Compound	Symmetry	Case	Functional	Heat of formation [eV atom⁻¹]	experiment
Sr4Ca2Se3Cl6	P31m	-	rev-vdW-DF2	-2.43	-
Na5C2H3Cl5	P2/m	spin polarization neglected	DFT (r2SCAN)	-1.42	-
ScCu2Si2	I4/mmm	-	DFT (r2SCAN)	-0.53	-
Be6Te4I3Br	I-42d	-	r2SCAN+rVV10	-0.58	-
Cs2PdBr4	I4/mmm	-	r2SCAN+rVV10	-1.36	-
Ca4P6N12Te	I-43m	-	DFT (r2SCAN)	-1.12	-
TmB2C2	P4/mbm	-	DFT (r2SCAN)	-0.53	-
L12 TiPt3	Pm-3m	-	DFT (PBE)	-0.86	-
Rh6PbGe3Sb	P-6m2	-	DFT (r2SCAN)	-0.43	-
CaAgSi	Imm2	-	DFT (r2SCAN)	-0.44	-
ZrCuGeAs	P4/nmm	-	DFT (r2SCAN)	-0.66	-
Cs3Sc(AsO4)2	P-3m1	-	DFT (r2SCAN)	-2.16	-
NaScS2	R-3m	-	DFT (r2SCAN)	-2.02	-
L10 TiGa	P4/mmm	-	r2SCAN+rVV10	-0.55	-
AlAsO4	Cmcm	-	DFT (r2SCAN)	-2.14	AlAsO4 (P3121): formation enthalpy = -1431.1 kJ/mol (298.15 K)
BaNi2P2	I4/mmm	-	DFT (PBE)	-0.81	-